Calculated properties

Crystal	Space group	Case	Method	Remark	Result
Ti2PdZn	I4/mmm	-	DFT (r2SCAN)	-	lattice parameter a 3.896 Å; cell parameter along the c axis 8.051 Å; mass density 7.272 g/cm3; mean distance to the closest neighbouring atom 2.755 Å; minimum atomic pair distance r$_{min}$ 2.755 Å
Ba2SrCaTi4O12	I4mm	-	vdW-DF-cx	doubtful: it includes the strain energy of another functional's geometry	mixing energy relative to BaSrTi$_2$O$_6$ and BaCaTi$_2$O$_6$ in the P4mm structure 1.069 meV per atom
spinel MnO$_2$	-	(001) surface plane, 6.0 Å slab	r2SCAN+rVV10	not the ground state	ionization potential 6.22 eV
TaV$_2$Ru	F$\bar{4}$3m	-	DFT (r2SCAN)	-	DOS within ~0.4 eV of E$_F$ 0.748 states/eV per atom
Zn$_2$Ge$_2$TeSe	Pm	-	WC	-	average volume per atom 20.6 Å3/atom
MnPdAl$_2$	P4/mmm	(110) surface plane, 8.0 Å slab	TM	doubtful: it includes the strain energy of another functional's geometry	surface energy γ 2.07 J m-2
Sn$_2$S$_3$Te	Pm	Sn-site Ge (site 2 of 4), substituted fraction x = 1/8	rVV10	-	DOS within ~0.4 eV of E$_F$ 0.275 states/eV per atom
Hf$_4$NiPd$_7$Sn$_4$	P$\bar{4}$3m	-	hybrid DFT (HSE06)	-	average volume per atom 17.4 Å3/atom